[harmonic transition-state theory on rev-vdW-DF2] surface reaction HCOOH(ads) → COOH(ads) + H(ads) on Cp-covered Rh(111) (1.9 Cp nm⁻²), in-plane cell area 1.57 nm² (remark: this method missed its lab check on clean surfaces' barriers; an adsorbed state may be short-lived): lg(k_fwd/s⁻¹) at 200 °C = 8.7, lg(k_fwd/s⁻¹) at 300 °C = 9.4, lg(k_fwd/s⁻¹) at 400 °C = 9.9